Calculated properties

We ran r²SCAN+rVV10 on HgCd2Se2S (Cmc21, orthorhombic) and found that its density is 6.21 g/cm³, its energy above competing phases is 29 meV/atom and its cohesive energy is 2.53 eV/atom.